Computed values

compound & symmetry & case & method & result \\
\hline
LaCd & - & slab cut parallel to the (110) plane, about 11 Å thick & AM05 & DOS within ~0.2 eV of E_F 1.067 states/eV per atom \\
LaMnSi2(001) surface & Cmcm & 10.0 Å film & DFT (LDA) & DOS within ~0.2 eV of E_F 0.665 states/eV per atom; spin polarisation near the Fermi level -14.53 %; largest atomic spin magnetic moment 2.530 μ_B \\
LaCo2Ge(11-20) surface & R-3m & 4.0 Å film & DFT-PBE & DOS within ~0.2 eV of E_F 0.974 states/eV per atom \\
NbWS4 & Cm & - & PBE+rVV10L & DOS within ~0.2 eV of E_F 0.447 states/eV per atom \\